crystal & case & method & remark & result \\
\hline
amorphous SiO$_2$ with 4.1×10¹⁴ OH/cm² & reaction [C6H5O3P]H* + Ru(EtCp)2 → [C6H5O3P]Ru(EtCp)* + EtCpH (Ru(EtCp)2 = bis(ethylcyclopentadienyl)ruthenium) at a full inhibitor layer of phenylphosphonic acid (bound by PhPO3H2 + OH* → PC6H6O3* + H2O; 3.4 per nm²), cell footprint 1.45 nm² & HSE06-D3(BJ)//r²SCAN+rVV10 & not checked against measurements; one patch of a glass that a learned potential made; the slab has a lower form & reaction energy (from the separated reactants to the adsorbed products) 0.68 eV; reaction energy (from the separated reactants to the separated products) 1.33 eV \\
amorphous HfO$_2$ with 6.7×10¹⁴ OH/cm² & reaction [C4H9S]* + HfCpCl3 → Cl* + [C4H9S]Hf(C5H5)Cl2 (HfCpCl3 = trichloro(cyclopentadienyl)hafnium) at a full inhibitor layer of butanethiol (bound by BuSH + OH* → C4H9S* + H2O; 3.3 per nm²), in-plane cell area 1.19 nm², pressure of the gas 10 Pa & transition-state theory on optB88-vdW//r²SCAN+rVV10 & not checked against measurements; from a constrained structure, not a true saddle; one patch of a glass that a learned potential made; the constraint may raise the top; the products lie above the transition state; with estimated vibrations & Arrhenius activation energy of the reaction from the adsorbed state (250 °C) 1.15 eV; log10 of the rate constant of the reaction from the adsorbed state in s⁻¹ (250 °C) 2.0; log10 of the reaction probability per collision (250 °C) -2.8 \\
AlN(0001), with NH2 on three in four of the top Al atoms and NH3 on the rest, carrying the product of N-H* + MoO2(acac)2 → N-MoO(OH)(acac)2* & H2 adsorbed, 1.00 nm² cell & transition-state theory on rev-vdW-DF2//r²SCAN+rVV10 & not checked against measurements; the polar slab has an unscreened field; the precursor's own reaction is doubtful; the reference surface relaxed to a lower form & Arrhenius activation energy of molecular desorption (250 °C) 0.04 eV; log10 of the rate constant of molecular desorption in s⁻¹ (150 °C) 12.8; log10 of the rate constant of molecular desorption in s⁻¹ (250 °C) 12.9; log10 of the rate constant of molecular desorption in s⁻¹ (350 °C) 13.0; log10 of the rate constant of molecular desorption in s⁻¹ (450 °C) 13.0 \\
clean W(110) surface & reaction [C4H11O3Si]H* + Hf(NMe2)4 → [C4H11O3Si]Hf(NMe2)3* + HNMe2 (Hf(NMe2)4 = tetrakis(dimethylamido)hafnium) at a full inhibitor layer of butyltrihydroxysilane (bound by Si(nBu)(OH)3 → SiC4H11O3* + ½ H2; 5.4 per nm²), in-plane cell area 1.48 nm², pressure of the gas 10 Pa & transition-state theory on optB88-vdW//r²SCAN+rVV10 & not checked against measurements; from a constrained structure, not a true saddle; with estimated vibrations & Arrhenius activation energy of the reaction from the adsorbed state (250 °C) 3.67 eV; log10 of the rate constant of the reaction from the adsorbed state in s⁻¹ (250 °C) -26.9; log10 of the reaction probability per collision (250 °C) -39.6 \\
bare copper(110) versus amorphous HfO$_2$, OH coverage 6.7 nm⁻² & initial uptake of MoO2Cl2 with no inhibitor, precursor pressure at the surface 10 Pa & transition-state theory on optB88-vdW//r²SCAN+rVV10 (no better than guessing on published processes) & r2SCAN+rVV10 missed its lab check on sticking probabilities; first steps on ideal surfaces, not a film's selectivity; one patch of a glass that a learned potential made; the limits are for a further step that takes 1 s or no time; this approach missed its lab check on selectivity; uptake on Cu(110) may be too high & lower limit of log10 of the uptake rate on Cu(110) over that on HfO2 (400 °C) -1.7; lower limit of log10 of the uptake rate on Cu(110) over that on HfO2 (550 °C) -4.5; upper limit of log10 of the uptake rate on Cu(110) over that on HfO2 (400 °C) 0.0; upper limit of log10 of the uptake rate on Cu(110) over that on HfO2 (550 °C) 0.1 \\
bare Ru(0001) & bis(cyclopentadienyl)dimethylhafnium adsorbed on a full inhibitor layer of butanethiol (bound by BuSH → C4H9S* + ½ H2; 5.7 per nm²), less one molecule per cell,, 1.57 nm² cell, gas at 10 Pa & transition-state theory on optB88-vdW//r²SCAN+rVV10 & not checked against measurements; with estimated vibrations & log10 of the equilibrium fractional coverage by the intact molecule, ignoring reactions (250 °C) -6.2 \\
bare cubic TaN(100), distorted & reaction butanal → C4H7O* + H* (by C-H scission, on the surface's metal atoms), in-plane cell area 1.54 nm², pressure of the gas 10 Pa & transition-state theory on rev-vdW-DF2//r²SCAN+rVV10 & this method missed its lab check on sticking probabilities; a bond of the adsorbed molecule is much longer than in the gas; a lower path may exist; a structure isn't fully relaxed; its electronic state is in doubt; the ideal slab's distortion is peculiar to this cell; with estimated vibrations & Arrhenius activation energy of the reaction from the adsorbed state (250 °C) 0.97 eV; log10 of the rate constant of the reaction from the adsorbed state in s⁻¹ (250 °C) 5.0 \\
dimerized Si(100)-(2×1) slab bearing one NH$_2$ per dimer along one side of the row and one H per dimer along the other & tetrakis(ethylmethylamido)hafnium adsorbed, in-plane cell area 1.18 nm², pressure of the gas 10 Pa & transition-state theory on r²SCAN+rVV10 & not checked against measurements; crowded by its periodic images & log10 of the equilibrium fractional coverage by the intact molecule, ignoring reactions (250 °C) -8.7 \\